Calculated properties

Si (silicon), (110) facet, 15.5 Å thick hydrogen-passivated film | HSE06@PBE | ionization potential (IP): 5.0 eV
Rb3Bi, (0001) thin film, ~12 Å thick, outermost Rb replaced by Cs | SCAN | ionization potential (IP): 1.9 eV
InP (indium phosphide), (110) thin film, around 10 Å in thickness | HSE06@PBE | ionization potential (IP): 5.6 eV
rhombohedral SnSiGe2 in R3m, (11-20) facet, 6.3 Å thick hydrogen-passivated film | rev-vdW-DF2 | ionization potential (IP): 4.9 eV
BaS (barium sulfide), (110) thin film, ~11 Å thick, outermost Ba replaced by Pb | HSE06@PBE | ionization potential (IP): 5.7 eV
monoclinic ZrO2 in P21/c, (010) surface, 10.5 Å film | PBE | ionization potential (IP): 3.6 eV
zinc-blende SiGe in F-43m, (110) facet, 9.9 Å thick hydrogen-passivated film | r²SCAN | ionization potential (IP): 4.6 eV
WSe2 (tungsten diselenide), neutral V_{Se} in a sheet, 36-atom simulation cell | PBEsol | ionization potential (IP): 5.2 eV
monoclinic InGaSe2 in Pm, isolated sheet, 2 ML | r²SCAN+D4 | ionization potential (IP): 5.8 eV
CsBiF6 (cesium hexafluorobismuthate), (11-20) thin film, around 8 Å in thickness | HSE06@PBE | ionization potential (IP): 11.6 eV
Ca4Bi2O in I4/mmm, (100) surface, 9.4 Å film | PBEsol | ionization potential (IP): 3.1 eV
rhombohedral Li2TaNbO6 in R-3, (11-20) facet, film thickness 10.3 Å | PBEsol | ionization potential (IP): 7.0 eV
MgO (magnesium oxide), (001) facet, film thickness 10.5 Å | vdW-DF-cx | ionization potential (IP): 5.1 eV; vs measured: MgO (Fm-3m): ionisation energy 9.1 eV (UPS)
LiOH, neutral O vacancy in a sheet, 24-atom cell | WC (remark: doubtful) | ionization potential (IP): 4.8 eV
In6Se5S, isolated sheet | PW91 (remark: doubtful) | ionization potential (IP): 6.1 eV
Cd3SeTe2 in Imm2, (010) surface, 13.5 Å film | PBEsol+D3(BJ) | ionization potential (IP): 5.4 eV
orthorhombic CaI2 (calcium iodide) in Pnnm, (001) facet, film thickness 11.4 Å | PBEsol | ionization potential (IP): 6.0 eV
cotunnite-type barium hydride, (010) facet, film thickness 8.2 Å | PBEsol | ionization potential (IP): 3.6 eV
rhombohedral In2GaAl2Sb5 in R3m, (11-20) facet, film thickness 6.8 Å | PBE | ionization potential (IP): 4.7 eV
trigonal Al2BAs3 in P3m1, (11-20) facet, film thickness 7.7 Å | PBE | ionization potential (IP): 5.2 eV
galena (lead sulfide) in Fm-3m, (001) facet, film thickness 9.0 Å | WC | ionization potential (IP): 4.5 eV; vs measured: PbS (Fm-3m): ionisation energy 5 eV (photoemission threshold)
zinc-blende AlAs in F-43m, (110) surface, 18.2 Å film | LDA | ionization potential (IP): 5.5 eV; vs measured: AlAs (F-43m): ionisation energy 6 eV
hexagonal MgLiP in P-62m, (10-10) facet, film thickness 17.0 Å | PBE | ionization potential (IP): 3.8 eV
BiSbSeTe2 in R3m, sheet, 2 layers | r²SCAN (remark: doubtful) | ionization potential (IP): 4.9 eV